Simulation summary

Hf4MnFe3 (space group P4/mmm) / r²SCAN / isotropic aggregate V_S 2.605 km s⁻¹ / θ_D from the mean sound velocity 342.1 K
MgGaAlSeS2Te (space group P1) / PET-OMat-S (machine-learned potential) / isotropic aggregate V_S 2.345 km s⁻¹ / θ_D from the mean sound velocity 261.4 K
CdHgZn2Te3Se (space group Pm) / Stillinger-Weber (force field) / isotropic aggregate V_S 1.835 km s⁻¹ / θ_D from the mean sound velocity 198.1 K
AgAu3Hg4Se3S (space group P1) / PET-MAD-S 1.6 (machine-learned potential) / isotropic aggregate V_S 0.807 km s⁻¹ / θ_D from the mean sound velocity 91.48 K
Sr2Ca2Mg2P2BiSb (space group Cm) / SevenNet-l3i5 (machine-learned potential) / isotropic aggregate V_S 2.218 km s⁻¹ / θ_D from the mean sound velocity 239.5 K
ordered PtSe0.25S0.75 (space group Pm-3m) / GGA-PBEsol / isotropic aggregate V_S 1.677 km s⁻¹ / θ_D from the mean sound velocity 224.5 K
Cu3Ag4AuAl (space group Cm) / PET-OMat-S (machine-learned potential) / isotropic aggregate V_S 1.590 km s⁻¹ / θ_D from the mean sound velocity 214.6 K
SnGe5Se3TeS2 (space group Cm) / PET-OMat-S (machine-learned potential) / isotropic aggregate V_S 1.819 km s⁻¹ / θ_D from the mean sound velocity 206.8 K